HSE06 ΔSCF on r²SCAN geometries gives the N_{O}–H_{i} complex in baddeleyite (zirconia) (charge 0, on the O site with 3 Zr at 2.05 to 2.16 Å, atom: Zr with 6 O at 2.09 to 2.23 Å, 1 N at 2.13 Å and 1 H at 2.39 Å, 2.1 Å from the defect) (remark: such values missed their lab check, which had only other elements) a Zr 3d BE shift vs. pristine crystal of -0.26 eV.
r²SCAN ΔSCF on HSE06 geometries predicts that a Zr atom (bonded to 6 O at 2.00 to 2.23 Å; 1.2 Å into the orthorhombic Hf0.5Zr0.5O2 from the interface) in a stack of o-Hf0.5Zr0.5O2(100)/a-SiO2 heterostructure (remark: atoms' shifts narrowly missed their lab check; one small model of the interface; the alloy is an ordered stand-in) has a Zr 3d core-level shift (CLS) from the average BE inside the orthorhombic Hf0.5Zr0.5O2 layer of -0.24 eV.